Calculated properties

## OH-terminated amorphous SiO2 (4.1 OH nm⁻²), full inhibitor layer of (tert-butyl)(dimethylamino)dimethylsilane (bound by SiMe2(tBu)(NMe2) + H* → SiC6H15* + C2H7N), lateral cell area 1.45 nm², 2.1 molecules per square nanometre
optB88-vdW//r²SCAN+rVV10 results
remark: r2SCAN+rVV10 missed its lab check on layers' densities and losses; one patch of a glass that a learned potential made; the slab has a lower form
mean energy of reaction per molecule: -1.14 eV
reaction energy of putting back the most weakly held molecule: -0.95 eV

## rearranged form of bare monoclinic HfO2(001), after replacing 0.9 O per nm² by S, reaction O(surface) + H2S(g) → S(surface) + H2O(g), 1.05 nm² cell
HSE06//r²SCAN+rVV10 results
remark: not checked against measurements
average ΔE of reaction over the coverage range from zero to the present coverage: -0.30 eV

## BH3(ads) on Ir(211)
rev-vdW-DF2 results
remark: some starts fell apart, so it may be short-lived
ΔE_ZPE,ads: 0 eV
net charge of the adsorbed species by Bader analysis: -0.06 e
adsorption-induced work function change at a coverage of one adsorbate per 1.09 nm²: -0.18 eV
upper end of the adsorbate's harmonic vibrational spectrum: 1955 cm-1

## CsCl-type LaTl (space group Pm-3m), r2SCAN structure
HSE06 + Boltzmann transport with a constant relaxation time results
remark: the same calculation in r2SCAN missed its lab check on Hall coefficients for a constant mean free path; the mean Hall coefficient's sign depends on the scattering that is assumed
295 K ordinary Hall coeff. (low field, − for electrons, + for holes): -11.0 ×10⁻¹⁰ m³/C

## two-atom system of uncharged Cl and Sc in free space, lowest electronic state located, positive if the negative end points away from Sc
scalar-relativistic r²SCAN results
permanent dipole moment (PDM) at R = 1 Å: 1.11 D
permanent dipole moment (PDM) at R = 1.1 Å: 0.88 D
permanent dipole moment (PDM) at R = 1.2 Å: 0.19 D
permanent dipole moment (PDM) at R = 1.3 Å: 0.57 D
permanent dipole moment (PDM) at R = 1.4 Å: 0.90 D
permanent dipole moment (PDM) at R = 1.5 Å: 0.92 D

## Lu2CoGa8 (space group P4/mmm), r2SCAN structure
r²SCAN + Boltzmann transport with a constant mean free path results
remark: not checked against measurements
transverse orbital magnetoresistance ratio averaged over three axes for field times mean free path of 100 T nm: 2.6 %
transverse orbital magnetoresistance ratio averaged over three axes for field times mean free path of 1000 T nm: 54 %
three-axis-averaged longitudinal orbital magnetoresistance at Bλ = 100 T·nm: 1.2 %
three-axis-averaged longitudinal orbital magnetoresistance at Bλ = 1000 T·nm: 14 %

## splitting of CH3C(CH)CH* into CH3CCH* + CH* on the mixed aluminum/iridium-terminated IrAl(110) surface
optB88-vdW//rev-vdW-DF2 results
remark: the same calculation in rev-vdW-DF2 missed its lab check
activation energy (E_a) relative to the adsorbed reactant state: 1.38 eV

## platinum silicide (space group Pnma), freestanding nanowire (growth direction [001], diameter 0.62 nm), periodic Pt6Si6 cell of 12 atoms, current parallel to the wire, at 300 K
PBEsol + non-self-consistent spin-orbit coupling on rescaled r²SCAN geometries results
remark: not checked against measurements; partly reconstructed from the ideal cut
ballistic Landauer conductance at μ − E_F = -0.2 eV: 1.19 G₀
ballistic Landauer conductance at μ − E_F = -0.1 eV: 0.809 G₀
ballistic Landauer conductance at μ − E_F = +0.1 eV: 0.870 G₀
ballistic Landauer conductance at μ − E_F = +0.2 eV: 1.25 G₀